monoclinic SnGe(100) surface (No. 12), 5.4 Å film by DFT-PBEsol => WF 4.17 eV
1T-CoTe₂, 2D form, 4 layers by DFT (LDA) => WF 5.02 eV
L12 MnNi₃(111) surface (No. 221), 6.2 Å film by DFT-PBE => WF 4.76 eV
zinc-blende FeN (F-43m), (110) surface, 10.5 Å film by revPBE (remark: doubtful) => WF 4.75 eV
LiAu₃, thin film exposing the (111) face, about 9 Å thick, with Al for the outermost Au by vdW-DF-C09 => WF 3.96 eV
rock-salt YbS(001) surface, 17.0 Å film by DFT-r2SCAN => WF 2.48 eV
CoFe, thin film exposing the (010) face, about 10 Å thick ({110} on the underlying cubic axes), with Ti for the outermost Fe by DFT-PBE => WF 4.28 eV
orthorhombic ScTaGe₄(110) surface (No. 22), 4.4 Å film by WC => WF 3.82 eV
CrB-type SrSi(100) surface (No. 63), 9.6 Å film by PBE+D3(BJ) => WF 3.17 eV
monoclinic CoNiSi₂(001) surface (No. 4), 13.4 Å film by DFT-PBE => WF 4.75 eV
orthorhombic CoAuSi₂(100) surface (No. 31), 3.5 Å film by r²SCAN+rVV10 => WF 4.90 eV
hcp Ru(101̄0) surface (No. 194), 7.0 Å film by DFT-PBEsol => WF 4.95 eV [observed: work function 4.6 eV (single crystal, (10-10) face, recommended from several methods)]
Y₂Te₂Se, Br incorporated on the Te sublattice in a sheet, 1 in 14 by DFT-PBEsol (remark: doubtful) => WF 5.06 eV
cubic Sr(001) surface (No. 225), 12.0 Å film by RPBE => WF 2.42 eV [observed: Sr (Fm-3m): work function 2.74 eV (approximate, photoelectric threshold)]
half-Heusler ScAuSn(110) surface (No. 216), 11.5 Å film by DFT-r2SCAN => WF 4.22 eV
CoSi2, (111) film, about 9 Å thick, with W for the outermost Si by optB88-vdW => WF 3.96 eV
half-Heusler MgAgSb(110) surface, 11.4 Å film by DFT-PBEsol => WF 4.22 eV
monoclinic ZrTi₄N₅(100) surface (No. 12), 17.5 Å film by DFT-PBEsol => WF 3.85 eV
rhombohedral ZrTiN₂(112̄0) surface (No. 166), 9.3 Å film by DFT-PBEsol => WF 2.78 eV
hcp Rh(0001) surface (No. 194), 15.2 Å film by DFT-PBEsol => WF 5.35 eV [observed: Rh (Fm-3m): work function 4.9 eV (polycrystal, Richardson fit with A = 100, thermionic emission)]
VTeSe, 2D form by DFT-PBE (remark: doubtful) => WF 4.78 eV
epsilon-Au₃In(100) surface, 7.1 Å film by DFT-PBE => WF 4.63 eV
Zr, (10-10) film, about 11 Å thick by DFT-PBEsol => WF 3.88 eV
trigonal AgCuAl₃(112̄0) surface (No. 156), 8.4 Å film by DFT-PBEsol => WF 4.47 eV